Simulation summary

compound & symmetry & case & theory & remark & result \\
\hline
Hf$_{3}$IrAu$_{2}$Al$_{3}$ & P$\bar{6}$2m, no. 189 & (10$\bar{1}$0) surface, 11.6 Å film & HSE06 & doubtful: it includes the strain energy of another functional's geometry & surface energy 1.99 J/m² \\
Ti3Nb2W2N7 & P3m1 & - & HSE06 & - & density of states within about 0.4 eV of the Fermi level 0.265 states/eV per atom \\
FePd$_{9}$Sn$_{2}$ & P4/mmm, no. 123 & neutral O interstitial (O$_{\mathrm{i}}$), 24-atom cell & PBEsol & - & density of states within about 0.4 eV of the Fermi level 0.616 states/eV per atom; spin polarisation near the Fermi level -22.54 %; net spin moment of the cell 8.986 μB; largest spin moment on one atom 3.380 μB \\
Sn$_{2}$TiO$_{4}$ & P4$_{2}$/mbc, no. 135 & substitutional Zr on the Sn site (Zr$_{\mathrm{Sn}}$), 1 in 8 & LDA & doubtful: it includes the strain energy of another functional's geometry & substitution energy -1.70 eV \\
Hf4ZrSe10 & C2/m & sheet, 2 layers & HSE06+D3 & - & mean distance to the nearest neighbour 2.662 Å; height between the outermost atoms 9.467 Å; mean spacing of the layers 6.343 Å \\
ordered Mg$_{0.5}$Zn$_{0.5}$Pd & Immm, no. 71 & - & OFR2 & - & density of states within about 0.4 eV of the Fermi level 0.234 states/eV per atom \\
ScHfRhCo & F-43m & (110) surface, 6.7 Å film & optB86b-vdW & doubtful & density of states within about 0.2 eV of the Fermi level 0.702 states/eV per atom \\
ordered CdS$_{0.6}$Se$_{0.4}$ & Immm, no. 71 & (100) surface, 7.7 Å film & SCAN+rVV10 & doubtful: it includes the strain energy of another functional's geometry & surface energy 0.75 J/m² \\
silicon ditelluride & P4$_{1}$2$_{1}$2, no. 92 & - & HSE06 & doubtful: two programs disagree under PBEsol & volume 34.1 Å³ per atom \\
Ag$_{2}$CdSiSeTe$_{3}$ & Cm, no. 8 & neutral vacant Si site (Va$_{\mathrm{Si}}$), 32-atom cell, from the pure elements & MACE-MPA-0 (machine-learned potential) & - & formation energy 2.04 eV \\
tungsten hemiboride & I4/mcm, no. 140 & substitutional Re on the W site (Re$_{\mathrm{W}}$), 1 in 16 & HSE06 & - & density of states within about 0.4 eV of the Fermi level 0.413 states/eV per atom \\
Ca$_{2}$RuH$_{6}$ & Fm$\bar{3}$m, no. 225 & (111) surface, 8.2 Å film & r²SCAN+D3(BJ)-ATM & - & surface energy 0.72 J/m² \\
SnGe$_{3}$Si$_{10}$ & R3m, no. 160 & neutral vacant Ge site (Va$_{\mathrm{Ge}}$) (site 1 of 3), 42-atom cell, from the pure elements & SevenNet-0 (machine-learned potential) & doubtful & formation energy 2.35 eV \\
Y$_{2}$NiAl$_{8}$ & P4/mmm, no. 123 & neutral vacant Y site (Va$_{\mathrm{Y}}$), 33-atom cell, from the pure elements & BEEF-vdW & doubtful: it includes the strain energy of another functional's geometry & formation energy 2.48 eV \\
ScRh$_{6}$As$_{4}$ & P$\bar{6}$m2, no. 187 & neutral vacant Rh site (Va$_{\mathrm{Rh}}$) (4-fold site), 33-atom cell & optB88-vdW & - & density of states within about 0.4 eV of the Fermi level 0.530 states/eV per atom \\
HfZrCoSi$_{2}$ & I$\bar{4}$m2, no. 119 & - & PBEsol & doubtful: it relaxed to a cell whose proportions differ from the given one's by over 8% & bulk modulus 149 GPa \\
Rh$_{8}$Pd & I4/mmm, no. 139 & neutral Pd on the Rh site (Pd$_{\mathrm{Rh}}$) (next to 2 Pd and 10 Rh), 27-atom cell & HSE06 & - & density of states within about 0.4 eV of the Fermi level 1.044 states/eV per atom \\
Zr$_{2}$MoB$_{6}$ & P6/mmm, no. 191 & substitutional Sc on the Zr site (Sc$_{\mathrm{Zr}}$), 1 in 12 & HSE06 & - & density of states within about 0.4 eV of the Fermi level 0.282 states/eV per atom \\
LiPoO$_{2}$Br & P2$_{1}$/m, no. 11 & (010) surface, 8.2 Å film & BEEF-vdW & - & electron affinity 3.86 eV \\
ordered Ba$_{0.5}$Sr$_{0.5}$Te & R3m, no. 160 & (11$\bar{2}$0) surface, 9.4 Å film & HSE06 & - & calculated band gap 2.62 eV \\
Ba$_{3}$Hf$_{2}$O$_{7}$ & I4/mmm, no. 139 & substitutional Sc on the Hf site (Sc$_{\mathrm{Hf}}$), 1 in 4 & MS-PBEl & doubtful: the cell isn't fully relaxed & net spin moment of the cell 1 μB; largest spin moment on one atom 0.223 μB \\
K$_{4}$CdBi$_{2}$ & R$\bar{3}$m, no. 166 & (11$\bar{2}$0) surface, 6.1 Å film & HSE06 & - & electron affinity 1.91 eV \\
Mg$_{2}$AuIn & P4/mmm, no. 123 & - & HSE06 & - & density of states within about 0.4 eV of the Fermi level 0.306 states/eV per atom \\
LaPd$_{2}$Sb$_{2}$ & P4/nmm, no. 129 & - & PBEsol & - & volume 22.3 Å³ per atom \\